Calculated properties

TM run on SmIr₂Sn₂ [I4/mmm] finished: near-Fermi-level density of states (DOS, window half-width ≈ 0.2 eV) = 1.553 states/eV per atom, spin polarisation in the vicinity of the Fermi level = 75.42 %, maximum spin magnetic moment on a single atom = 5.368 μB